Simulation summary

compound & system & theory & remark & initial-state O 1s core-level shift (CLS) from the mean O binding energy in the defect-free film [eV] & initial-state ΔBE(O 1s) vs. the same atom without the defect [eV] \\
\hline
InGaZnO$_{4}$ (amorphous, low density, 4.75 g/cm³) & O atom (bonded to 1 In and 2 Zn; 3.57 Å from the defect) at an O vacancy holding one H (charge -1; as H on metal; the missing O was bonded to 1 In, 1 Ga and 1 Zn; nearest metals In at 2.0 Å, Zn at 2.0 Å, Ga at 2.0 Å, Ga at 3.0 Å and Zn at 3.7 Å) & r2SCAN & not checked against measurements; a learned potential made the glass; it may ionize in a larger cell; metals trap two of the electrons, and in HSE06 such forms are almost never as stable as charge +1; without the cell's charged background, about 0.2 eV higher per unit of positive charge; with the core hole its sign may differ & -0.79 & -0.16 \\